Calculated properties

## 4H-silicon carbide, C_i-P_Si, 4H polytype, charge 0, spin 1/2, on the hexagonal site of Si, about Cs symmetry, nucleus: Si with 4 C at 1.83 to 1.89 Å, 3.62 Å from the atom with the most spin, mean of 2 alike
r2SCAN on HSE06 geometries results
net spin on the atom (in its Voronoi cell): 0.004 electrons

## gas-phase reaction e + RhOCl2 → RhOCl + Cl⁺ + 2e
ωB97M-V//ωB97X-D3(BJ) results
remark: not checked against measurements
thermochemical threshold energy at 0 K: 15.63 eV

## amorphous In-Ga oxide (In:Ga = 1:1), O atom (of a hydroxyl; neighbours In at 2.07 Å (which has 4 O), In at 2.18 Å (5 O); H at 0.981 Å; 0.98 Å from the defect) at interstitial H (charge +1; as a hydroxyl; nearest metals In at 2.6 Å, In at 2.7 Å, Ga at 2.8 Å, In at 2.8 Å and Ga at 2.9 Å)
r2SCAN ΔSCF results
remark: a learned potential made the glass; without the cell's charged background, about 0.2 eV higher per unit of positive charge
core-level O 1s binding-energy shift (relative to its element's mean in the defect-free film): 1.30 eV

## atomically smooth, adsorbate-free Si-terminated PtSi(100) with the MnP structure, cut leaving the top layer 0.81 Å over a (Si) layer, smallest surface repeat unit
r2SCAN + Boltzmann transport results
remark: this method missed its lab check on pure metals
diffuseness 1 - p of electron scattering (share of drift momentum lost, 0 if specular): 0.236
added resistivity times thickness per surface of a thick film (averaged over current directions): 7.31 μΩ cm nm
added resistivity times thickness per surface of a thick film (current along [010]): 11.35 μΩ cm nm
added resistivity times thickness per surface of a thick film (current along [001]): 3.17 μΩ cm nm
diffuseness 1 - p of electron scattering (share of drift momentum lost, 0 if specular) (before relaxation): 0.269
added resistivity times thickness per surface of a thick film (if it were fully diffuse): 31.04 μΩ cm nm

## Ti(N(CH3)2)2(NH3)Cp adsorbed on N/Ti-terminated TiN(100)
rev-vdW-DF2 results
net Bader charge on the adsorbate: -0.16 e
work function change on adsorption (one adsorbate per 1.34 nm²): -0.51 eV
highest harmonic wavenumber of the adsorbate: 3451 cm-1

## gas-phase electron-impact dissociative ionization VBr + e⁻ → Br⁺ + V + 2e⁻
CCSD(T)//ωB97X-D3(BJ) results
remark: not checked against measurements; includes a large, rough spin-orbit shift; a ground state's spin is unsure
thermochemical threshold energy at 0 K: 15.23 eV

## amorphous InGaZnO4, Zn atom (bonded to 4 O; to 3 O without the defect; 2.62 Å from the defect) at an O vacancy (charge +2; the missing O was bonded to 1 Ga and 2 Zn; nearest metals Zn at 1.9 Å, Ga at 2.1 Å, Zn at 2.6 Å, Zn at 2.8 Å and Zn at 3.3 Å)
HSE06 on r2SCAN geometries results
remark: such values missed their lab check; a learned potential made the glass
quadrupole coupling C_Q of ⁶⁷Zn: -31.4 MHz

## hexagonal Mg3Au (space group P63/mmc, hexagonal), r2SCAN-relaxed structure
PBEsol + Boltzmann transport with a constant relaxation time results
remark: the same calculation in r2SCAN missed its lab check on Hall coefficients for a constant mean free path
ordinary weak-field Hall coefficient at 295 K (negative if electron-like) (field along a): 2.33 ×10⁻¹⁰ m³/C
ordinary weak-field Hall coefficient at 295 K (negative if electron-like) (field along c): 1.66 ×10⁻¹⁰ m³/C
ordinary weak-field Hall coefficient at 295 K (negative if electron-like) (averaged over directions): 2.11 ×10⁻¹⁰ m³/C

## orthorhombic antipolar ZrO2 (space group No. 61, Pbca) containing manganese on 6.25% of its cation sites and charge-balancing oxygen vacancies on 3.12% of its O sites, 0 GPa, Zr30Mn2O62 quasirandom supercell, single configuration
HSE06 on r2SCAN+rVV10 geometries results
remark: not checked against measurements
highest filled level relative to the polar Pca21 phase's (aligned at the anions): -0.20 eV
lowest empty level relative to the polar Pca21 phase's (aligned at the anions): -0.06 eV

## single gas-phase pair of neutral Ga and Kr atoms, lowest-energy state found, separate α and β spatial orbitals
scalar-relativistic r2SCAN results
expectation value of S² (2 Å apart): 0.76
expectation value of S² (2.2 Å apart): 0.76
expectation value of S² (2.4 Å apart): 0.76
expectation value of S² (2.6 Å apart): 0.76
expectation value of S² (2.8 Å apart): 0.76
expectation value of S² (3 Å apart): 0.76

## C11b MoSi2(110) / 4 atomic planes of hcp Ti(0001) / C11b MoSi2(110) junction, layers given from bottom to top, coincidence supercell of 3:7:3 surface cells, strain ≤ 0.6%, close-packed directions rotated by 19° then 19° from one crystal to the next
r2SCAN + Landauer transport results
remark: this method missed its lab check on sharp joins of pure metals; an idealized interface; sensitive to the cell, as the crystal has few channels
specific resistance: 23.5 fΩ m²
mean electron reflection probability: 72.7 %
Landauer conductance per area: 0.03094 ×10¹⁵ S/m²

## SiH3CH3 adsorbed on the Co/Si-terminated CoSi(100) surface
optB88-vdW//rev-vdW-DF2 results
remark: the same calculation in rev-vdW-DF2 missed its lab check
adsorption energy (negative if bound): -1.11 eV
formation energy (against CH4(g), SiH4(g) and H2(g)): -0.87 eV

## A-lanthanum oxide, Cr_La, Δμ_i = 0 for all elements, relative to the elemental phases
hybrid DFT (HSE06) results
remark: a hybrid suits this metal reservoir poorly; not checked against measurements
formation energy with Fermi level in mid gap: 4.49 eV
most stable charge with Fermi level in mid gap: 1 e
formation energy with Fermi level at valence band top (charge +3): -0.42 eV
formation energy with Fermi level at valence band top (charge +2): 0.54 eV
formation energy with Fermi level at valence band top (charge +1): 1.86 eV
formation energy with Fermi level at valence band top (charge 0): 4.70 eV

## Zr(NMe2)4 adsorbed on fluorinated monoclinic HfO2(-111), with 18.3 F per nm², adsorbed without dissociation, 0.76/nm²
RPBE-D3//r2SCAN+rVV10 results
remark: not checked against measurements; the surface is metastable, as it has a lower form; a bond of the surface opens
adsorption energy (negative if bound): -2.10 eV

## Ta grown pseudomorphically on Fe(100), 1 atomic layer
r2SCAN+rVV10 results
work function: 4.91 eV
shortest distance from the first layer to substrate Fe: 2.62 Å
Bader charge per atom of the first layer: 0.27 e
magnitude of the top layer's Hirshfeld spin moment per atom: 0.12 μB
top layer's d-band centre relative to the Fermi level: 0.66 eV

## Al-terminated θ-CuAl2(110) under a thin melt-quenched Al2O3 layer, layer of 49 atoms per nm², mean of 2 samples, cut with its top layer 1.35 Å above the next (Al) layer, termination variant 1, 163 Å² surface cell
PBEsol + Boltzmann transport results
remark: the same calculation in r2SCAN missed its lab check on pure metals; a learned potential made the layer
diffuseness 1 - p of electron scattering (share of drift momentum lost, 0 if specular): 0.767
added resistivity times thickness per surface of a thick film (averaged over current directions): 9.57 μΩ cm nm
added resistivity times thickness per surface of a thick film (current along [001]): 8.65 μΩ cm nm
added resistivity times thickness per surface of a thick film (current along [1-10]): 10.50 μΩ cm nm

## Y_ad on free-standing ML 2H-WS2
r2SCAN+rVV10 results
remark: the same atoms are lower as another defect; not checked against measurements
binding energy of the free neutral atom to the sheet (positive if bound): 2.00 eV

## aqueous silicon oxynitride etch step in which water breaks the Si-O bond of the model cluster SiF3-OSi(NH2)3 with the help of H3PO4, 3 additional explicit water molecules, 1 M etchant, associative mechanism
ωB97M-V/C-PCM//B3LYP-D4 results
remark: this method missed its lab check
Gibbs energy of the reactant complex relative to the separated reactants (25 °C): 14.6 kJ/mol
Gibbs energy of the first intermediate relative to the separated reactants (adduct, 25 °C): -2.7 kJ/mol
Gibbs energy of the second transition state relative to the separated reactants (Si-O forms, 25 °C): 19.4 kJ/mol
Gibbs energy of the second intermediate relative to the separated reactants (adduct, 25 °C): -9.1 kJ/mol
Gibbs energy of the third intermediate relative to the separated reactants (adduct, 25 °C): -16.4 kJ/mol
Gibbs energy of the fourth intermediate relative to the separated reactants (adduct, 25 °C): 10.2 kJ/mol

## single Ru impurity atom in glassy SiOₓ with x = 1.5, charge state +1, E_F at midgap, averaged over the lowest-energy site of each cell
HSE06 on r2SCAN geometries results
remark: not checked against measurements; the glass is a bond-switching model
solution energy (against a free Ru atom): -2.91 eV

## reaction Co(iPr-amd)2* + O* → Co(iPr-amd)* + CH3CH(CH3)NC(CH3)(O)NCH(CH3)CH3* on Co(0001), iPr-amd: N,N'-diisopropylacetamidinate
harmonic transition-state theory on optB88-vdW//rev-vdW-DF2 results
remark: the same calculation in rev-vdW-DF2 missed its lab check on barriers; the barrier may be far too high, as the path may not begin at the reactant's lowest pose; only an estimate, as no saddle converged
log10 of the forward rate constant in s⁻¹ (200 °C, per site at unit coverages): -21.5
log10 of the forward rate constant in s⁻¹ (300 °C, per site at unit coverages): -15.9
log10 of the forward rate constant in s⁻¹ (400 °C, per site at unit coverages): -11.9
log10 of the backward rate constant in s⁻¹ (300 °C, per site at unit coverages): -5.8

## RhCl(PF3)2 + CH3OH → RhH(CH3O)Cl(PF3)2 (gas phase, oxidative addition)
r2SCAN-D4//ωB97X-D3(BJ) results
remark: the same calculation in ωB97M-V missed its lab check on transition metals' reaction enthalpies; a species has a lower, rearranged form
reaction enthalpy at 298 K: -11.2 kJ/mol

## RuAl (CsCl prototype), Σ3 (112)[1-10] symmetric tilt grain boundary, Cl on Ru site, solute concentration at the boundary of 1 atom/0.87 nm²
DFT (r2SCAN) results
remark: not checked against measurements; the host has moments that may be an artifact
Rice-Wang change in the work of separation per solute atom (negative if embrittling) (solute at its most stable site on either fracture surface): -4.90 eV
change in the work of separation per area (solute at its most stable site on either fracture surface): -0.90 J/m²
free-surface segregation energy from a substitutional site in bulk RuAl (negative if bound) (solute at its most stable site on either fracture surface): -5.78 eV

## freestanding (110)-oriented tetragonal Hf0.5Zr0.5O2 (P42/nmc) thin film with a thickness of 6 cation layers, orientation given in the axes of a 3.6 × 3.6 × 5.2 Å cell, Hf planes alternating with Zr planes, 3 H2O per surface, in-plane cell area 26 Å²
r2SCAN+rVV10 results
remark: not checked against measurements; some molecules are loosely bound and turn easily; sensitive to the arrangement of H
magnitude of the difference between its faces' vacuum levels: 0.32 eV
change in ionisation energy from the bare film (from the bulk band edge, mean of both faces): -1.96 eV

## thermal atomic layer deposition of iridium on Ir(111) from IrCp(cod) followed by HI and then H2, doses: 10 Pa for 2 s then 100 Pa for 10 s then 100 Pa for 10 s, with 5 s purges, cod: 1,5-cyclooctadiene
a mean-field microkinetic model on RPBE//rev-vdW-DF2 (worse than guessing on published processes) results
remark: this model missed its lab check; the model has no sink for the precursor's carbon, so any that stays limits growth; no growth of Ir; that may be false, as this functional puts deposition too far uphill
net Ir growth per cycle (100 °C): 0.00 atoms/nm²
net Ir growth per cycle (200 °C): 0.00 atoms/nm²
net Ir growth per cycle (300 °C): 0.00 atoms/nm²
net Ir growth per cycle (400 °C): 0.00 atoms/nm²

## GaN:La (25 cat%), layered hexagonal structure with the layers fixed flat, 0 GPa, Ga36La12N48 quasirandom supercell, single configuration
r2SCAN+rVV10 results
remark: not checked against measurements
energy relative to the wurtzite phase: 377.4 meV per formula unit

## cubic cobalt aluminide (space group Pm-3m, cubic), substrate-free layer, 2.4 nm thick, parallel to the (110) plane, 12 atomic layers thick, [001] transport direction, T = 300 K
RPBE on rescaled PBEsol geometries results
remark: not checked against measurements
ballistic conductance per width (Fermi level shifted by -0.2 eV): 17.3 G₀/nm
ballistic conductance per width (Fermi level shifted by -0.1 eV): 16.4 G₀/nm
ballistic conductance per width (Fermi level shifted by +0.1 eV): 17.8 G₀/nm
ballistic conductance per width (Fermi level shifted by +0.2 eV): 22.1 G₀/nm

## aqueous reaction CH3COOH + Ga(OH)2(PH2)(H2O) → Ga(OH)2(OC(O)(CH3))(H2O) + PH3, 1 M undissociated species in pure water, implicit solvent only
r2SCAN-D4/SMD//B3LYP-D4 results
remark: checked against only a few measurements
Gibbs energy of reaction at 25 °C: -35.8 kJ/mol

## elementary step COOH* + * → CO* + OH* on W(110)
rev-vdW-DF2 results
remark: not checked against measurements
reaction energy (each species adsorbed separately): -1.08 eV

## ZB AlN containing 25% calcium and 25% hafnium (cation basis), 0 GPa, Al24Ca12Hf12N48 quasirandom supercell, single configuration
HSE06 on r2SCAN+rVV10 geometries results
remark: this method missed its lab check
calculated band gap (counting any defect levels): 2.4 eV

## SiO2 (amorphous, surface OH: 4.1 nm⁻²), band of the antisymmetric N-C stretch of CH3 bonded to N (mixed with the rock of CH3 bonded to N; one mode per cell) at the reacting site after the step O-H* + O-Hf(C5H5)(NMe2)2* → (O)2Hf(C5H5)(NMe2)* + HNMe2 (earlier: HfCp(NMe2)3 binds at O-H and loses NMe2 as HNMe2), cell area 1.5 nm²
rev-vdW-DF2 results
remark: such values missed their lab check in r2SCAN+rVV10; one small patch, and a learned potential made the glass; the product may have lower forms
harmonic wavenumber: 1111 cm-1

## single gas-phase pair of neutral Sr and Au atoms, classical trajectories on the repulsive branch of the lowest potential curve found, Au impinging on stationary Sr, laboratory impact energy
scalar-relativistic r2SCAN results
remark: not checked against measurements
nuclear stopping cross section (at 325 eV): 717 eV Å²
nuclear stopping cross section (at 974 eV): 1410 eV Å²
nuclear stopping cross section (at 3248 eV): 2720 eV Å²
nuclear stopping cross section (at 9744 eV): 4480 eV Å²

## H interstitial near the amorphous Al2O3/amorphous InGaZn4O7 interface, 4.5 Å from interface 1 in a-Al2O3, bonded to 1 O for q = +1 and to 2 Al for q = -1
DFT (r2SCAN) results
remark: one site in one model; one charge is only metastable; the same calculation in HSE06 missed its lab check
transition level above valence band of amorphous InGaZn4O7 (+1/0): 4.51 eV
transition level above valence band of amorphous InGaZn4O7 (+1/-1): 2.77 eV